[r2SCAN+rVV10] MnCoCdSi (P4mm), (110) surface, 3.9 Å film: D(E) averaged from about 0.2 eV below to about 0.2 eV above E_F = 0.811 states/eV per atom, electron spin polarization in an energy window around E_F = -42.78 %, largest local spin magnetic moment μ_spin = 3.778 μ_B